Simulation summary

Calculations on the 180° DW on (11-20) in wurtzite-type SiC (armchair IDB, +4% biaxial strain in the c-plane) with r²SCAN+rVV10 yield a mean bond length of Si (inside a domain) of 1.931 Å, a mean bond length of Si (at the wall) of 1.924 Å and a mean bond length of Si (at the moving wall's transition state) of 1.935 Å.

Calculations on V_O in hafnon (HfSiO4) (N↑ − N↓ equivalent to 0 μB at q = -2 and 1 μB at q = -3) with HSE06 (remark: the spin is unsure; such barriers missed their lab check, and real ones can be far lower) yield a classical capture barrier from the configuration-coordinate curves (electron capture at charge -2) of 0.03 eV and a Marcus capture barrier (electron capture at charge -2) of 0.03 eV.

Calculations on gaseous CHF=CH (name: 2-fluorovinyl radical) with ωB97M-V//ωB97X-D3(BJ) yield an adiabatic electron affinity of 1.58 eV.

With r²SCAN on HSE06 geometries, we obtain for the Au_Si–C_i center in Si (charge -2, spin 1/2, about Cs symmetry, nucleus: Si with 4 Si at 2.30 to 2.36 Å, 3.35 Å from the atom with the most spin, mean of 2 alike) (remark: another electronic state than HSE06's; the isotropic part lacks core polarization) an isotropic ²⁹Si hyperfine coupling a of -44.7 MHz and an axial ²⁹Si hyperfine coupling b (A∥ = a + 2b) of -5.73 MHz.

Calculations on an O atom (neighbours Zn at 2.01 Å (which has 4 O), Zn at 2.01 Å (4 O), In at 2.15 Å (6 O), In at 2.24 Å (6 O); 2.38 Å from the defect) at an O vacancy (charge +2; the missing O was bonded to 2 In and 1 Zn; nearest metals In at 2.0 Å, In at 2.1 Å, Zn at 2.3 Å, Ga at 3.1 Å and Zn at 3.2 Å) in reduced-density amorphous InGaZnO4 (ρ = 5.24 g cm⁻³) (broadened by 1 eV, energy scale aligned to the experimental peak of ZnO) with r²SCAN with a full core hole (remark: such values missed their lab check; a learned potential made the glass; includes a lasting rearrangement of the glass) yield an onset of the O K-edge absorption (where the cross-section reaches 0.25 Mb) of 531.84 eV, a centroid of the O K-edge absorption (over 528 to 548 eV) of 538.23 eV, a peak energy of the O K-edge absorption (1st of 3 peaks) of 533.7 eV, a peak energy of the O K-edge absorption (2nd of 3 peaks) of 537.5 eV and a peak energy of the O K-edge absorption (3rd of 3 peaks) of 540.6 eV.

Calculations on Rh(CH2CHCH2)_ads on rhodium (211) with r²SCAN+rVV10//rev-vdW-DF2 (remark: the same calculation in rev-vdW-DF2 missed its lab check; the slab's lower magnetic state isn't used) yield a formation energy (against Rh(s), CH4(g) and H2(g)) of 1.86 eV.

Calculations on an O atom (bonded to 3 Zn; 3.11 Å from the defect) at interstitial H (charge -1; as H on metal; nearest metals Zn at 1.7 Å, Ga at 1.7 Å, Ga at 3.1 Å, Ga at 3.4 Å and Zn at 3.5 Å) in amorphous In-Ga-Zn oxide (In:Ga:Zn = 2:2:1) with HSE06 on r²SCAN geometries (remark: such values missed their lab check; a learned potential made the glass; usually not the lowest form at this charge) yield a quadrupole coupling C_Q of ¹⁷O of 4.69 MHz.

Calculations on Co on Ti's site in TiB2 (P6/mmm) with PBEsol on r²SCAN geometries (remark: not checked against measurements; may not be converged with the cell's size) yield a solution energy (against bulk Co and bulk Ti) of 4.44 eV.

With PBE0-D3(BJ), we obtain for the gas-phase reaction Al(Me-amd)I2 → Al(CH3NC(CH3)NCH2)I2 + H (Me-amd: N,N'-dimethylacetamidinate) (remark: not checked against measurements) a reaction enthalpy at 298 K of 355.0 kJ/mol and a reaction entropy at 298 K and 1 bar of 104 J/(mol K).

Calculations on the reaction Mo(CO)6 → MoC6O6(NH2)* (in which the surface's Si-N bond parts, with what it took from the surface in brackets) on amorphous Si3N4 with surface densities of 4.3 NH2 and 4.3 NH per nm² (1.16 nm² of surface per supercell) with optB88-vdW//r²SCAN+rVV10 (remark: r2SCAN+rVV10 missed its lab check on barriers; its edge-sharing tetrahedra may be unusually reactive; one patch of a glass that a learned potential made; the slab has a lower form) yield an activation barrier (from the adsorbed state) of 1.53 eV and a transition-state energy (relative to the separated reactants) of 0.90 eV.

Calculations on I-atom loss on electron ionization of gaseous RuI3 (products: RuI2⁺ + I + 2 e⁻) with r²SCAN-D4//ωB97X-D3(BJ) (remark: not checked against measurements; includes a large, rough spin-orbit shift; a ground state's spin is unsure) yield a thermochemical threshold energy at 0 K of 10.46 eV.

With transition-state theory on r²SCAN+rVV10, we obtain for tetrakis(tert-butoxo)hafnium adsorbed on a full inhibitor layer of ethanol (bound by EtOH → C2H5O* + ½ H2; 5.7 per nm²), less one molecule per cell, on bare Ru(0001) (1.57 nm² cell, gas at 10 Pa) (remark: not checked against measurements; with estimated vibrations) a log10 of the equilibrium fractional coverage by the intact molecule, ignoring reactions (250 °C) of -9.2.

Calculations on gaseous WHCl3 (name: trichlorohydridotungsten) with r²SCAN-D4//ωB97X-D3(BJ) (remark: not checked against measurements) yield a vertical ionization energy of 8.28 eV, an adiabatic ionization energy of 8.09 eV, a vertical electron affinity of 1.29 eV, an adiabatic electron affinity of 1.73 eV and an anion vertical detachment energy of 2.39 eV.

With r²SCAN-D4/SMD//B3LYP-D4 with no outer waters, we obtain for [Ti(OH)4(H2O)2](aq) + C5H2F6O2 ⇌ [Ti(C5HF6O2)(OH)3(H2O)](aq) + 2 H2O (ligand, in any protonation state: hexafluoroacetylacetonate) (remark: not checked against measurements, and ωB97M-V/SMD's mean absolute error on binding constants is 8.1 log units) a log10 of the equilibrium constant at 25 °C of 11.1.

With ωB97M-V//ωB97X-D3(BJ), we obtain for gaseous ZrCl(OH) (name: chloro(hydroxo)zirconium) (remark: not checked against measurements; a ground state's spin is unsure; not a one-electron transition, so may not be a spectrum's first strong band) a vertical ionization energy of 6.86 eV.

With B2GP-PLYP-D3(BJ)//ωB97X-D3(BJ), we obtain for bond scission in a free Nb(SH) molecule yielding Nb and SH (remark: not checked against measurements) a bond dissociation energy at 0 K of 3.64 eV.

With HSE06, we obtain for Br_N in hexagonal BN (μi = μi(pure element) for every species) (remark: not checked against measurements) a formation energy with Fermi level in mid gap of 8.96 eV, a most stable charge with Fermi level in mid gap of 0.00 e, a formation energy with Fermi level at valence band top (charge +2) of 4.58 eV, a formation energy with Fermi level at valence band top (charge +1) of 6.63 eV, a formation energy with Fermi level at valence band top (charge 0) of 8.96 eV and a formation energy with Fermi level at valence band top (charge -2) of 18.69 eV.

Calculations on the aqueous cleavage of the Si-O bond of Si(OH)2-O in the ring Si(OH)2O(SiH2O)3 (a cluster model of SiO2) by F⁻ (microsolvated by 3 extra waters, 1 mol/L etchant, associative route) with B3LYP-D4/C-PCM (remark: this method missed its lab check) yield a Gibbs energy rise at 25 °C (between the two points that set ωB97M-V's barrier) of 71.5 kJ/mol.

Calculations on the gas-phase dissociative electron attachment e⁻ + PdCp(allyl) → PdCp⁻ (rearranged) + allyl with B2GP-PLYP-D3(BJ)//ωB97X-D3(BJ) (remark: not checked against measurements) yield a thermochemical threshold energy at 0 K of 1.84 eV.

With r2SCAN, we obtain for the Σ13 (431)[-111] symmetric tilt grain boundary in diamond-cubic Ge (remark: not checked against measurements) a work of separation to the crystal's plain, relaxed faces of 1.86 J/m² and a work of cleaving the perfect crystal on the boundary's planes of 2.37 J/m².

Calculations on Cl_Si at the (111) twin boundary of MnP-type NiSi (solute at the most compressed Si site of the GB, 1 atom per 1.14 nm²) with r2SCAN (remark: not checked against measurements) yield a segregation energy from a substitutional site in bulk NiSi (negative if bound) of -0.02 eV.

Calculations on an intermediate species in the vapor-phase ligand exchange of RhCl3 with AlI3 producing RhCl2I and AlClI2 (S = 0, new bonds formed and old bonds not yet broken) with PW6B95-D3(BJ)//ωB97X-D3(BJ) (remark: not checked against measurements; a ground state's spin is unsure) yield an enthalpy at 298 K relative to the separated reactants of -240.6 kJ/mol.

With rev-vdW-DF2, we obtain for an ordered monolayer of the phosphonic acid C12H27O3P (R-PO(OH)2 → RPO3H* + H*, R = dodecyl, H* on a surface anion) on bare wurtzite ZnO(10-10) (Γ = 2.98 molecules nm⁻², 1/cell) (remark: this kind of calculation missed its lab check; such changes were mostly too negative; protons moved, so the layer isn't quite the equation's product) a change in work function on coating (the step in the vacuum level, with no band bending) of 0.18 eV.

Calculations on an O atom (bonded to 2 Ga and 1 Zn; 2.01 Å from the defect) at interstitial H (charge +1; as a hydroxyl; nearest metals Zn at 2.3 Å, Ga at 2.4 Å, Ga at 2.8 Å, Zn at 3.0 Å and Zn at 3.1 Å) in Ga-Zn-O in the amorphous phase (Ga:Zn at. ratio 1:2) with LAK on r²SCAN geometries (remark: such values missed their lab check; a learned potential made the glass; includes a lasting rearrangement of the glass) yield a quadrupole coupling C_Q of ¹⁷O of 3.53 MHz.

With RPBE ΔSCF on r²SCAN+rVV10 geometries, we obtain for a C atom (bonded to 3 H and C) of intact adsorbed EtCOOH on bare Ir(111) slab (adsorption density 0.98 nm⁻²) (remark: its lab check passed, but had no case like this; the hole is probably overscreened in this small cell) a core-level C 1s binding energy (from the Fermi level, calibrated to one measured line) of 285.39 eV.

Calculations on perovskite BaZrO3 ((001) film at -3% biaxial strain, space group I4/mcm) with LDA (remark: not checked against measurements) yield a calculated band gap of 3.36 eV.

With RPBE, we obtain for O at the bcc Mo Σ5 (210)[001] symmetric tilt GB (solute concentration at the boundary of 1 atom/0.89 nm²) (remark: only its sign in r2SCAN was checked against measurements) a Rice-Wang change in the work of separation per solute atom (negative if embrittling) (solute at its most stable site on either fracture surface) of -2.32 eV.

With optB86b-vdW, we obtain for an antiparallel PtSe2 homobilayer switching from AbC AcB to AbC BaC stacking by interlayer sliding (layers pressed together at 2 GPa, registry given from bottom to top, anions as capital letters) (remark: not checked against measurements; sensitive to the choice of valence shells) an energy of a shear domain wall (Frenkel-Kontorova model) of 1.174 eV/nm, an energy of a tensile domain wall (Frenkel-Kontorova model) of 1.958 eV/nm and a width of a tensile domain wall (Frenkel-Kontorova model) of 3.50 nm.

With scalar-relativistic r²SCAN, we obtain for an isolated neutral N–Kr atom pair (lowest-energy electronic solution found, classical scattering integral over the repulsive part of the pair potential, Kr impact on N at rest, energy as E_lab) (remark: not checked against measurements) a nuclear stopping cross section (at 698 eV) of 445 eV Å², a nuclear stopping cross section (at 2095 eV) of 776 eV Å², a nuclear stopping cross section (at 6983 eV) of 1180 eV Å² and a nuclear stopping cross section (at 20948 eV) of 1540 eV Å².

Calculations on the gas-phase ligand exchange Ti(N(CH3)2)4 + AlH3 → TiH(N(CH3)2)3 + AlH2(N(CH3)2) with collision-limit rate theory on PBE0-D3(BJ)//ωB97X-D3(BJ) (remark: not checked against measurements; no saddle was found, and the real rate may be far lower; the pair may be trapped as a complex) yield a log10 of an upper bound on the rate constant in cm³ molecule⁻¹ s⁻¹ (100 °C, high-pressure limit) of -9.5, a log10 of an upper bound on the rate constant in cm³ molecule⁻¹ s⁻¹ (200 °C, high-pressure limit) of -9.4, a log10 of an upper bound on the rate constant in cm³ molecule⁻¹ s⁻¹ (300 °C, high-pressure limit) of -9.3 and a log10 of an upper bound on the rate constant in cm³ molecule⁻¹ s⁻¹ (400 °C, high-pressure limit) of -9.3.

Calculations on gaseous MoO2I2⁺ (doublet, cation of: diiododioxomolybdenum) with ωB97X-D3(BJ) yield a Hirshfeld charge on the Mo atom of 0.88 e, a Hirshfeld charge on each O atom of -0.22 e, a Hirshfeld charge on each I atom of 0.28 e, a Hirshfeld spin population on the Mo atom of -0.04, a Hirshfeld spin population on each O atom of 0.00 and a Hirshfeld spin population on each I atom of 0.53.

Calculations on an N atom (in a molecule with no bond to the surface; bonded to 2 C and Zr; one of 4 alike) of intact adsorbed Zr(NMe2)4 on amorphous SiO2 with 4.1 Si-CH3 per nm² (coverage 0.69 per nm²) with PBEsol ΔSCF on r²SCAN+rVV10 geometries (remark: not checked against measurements; one small patch, and a learned potential made the glass) yield a core-level N 1s binding-energy shift (relative to N bonded to 2 C and Zr in gaseous Zr(NMe2)4) of -0.71 eV.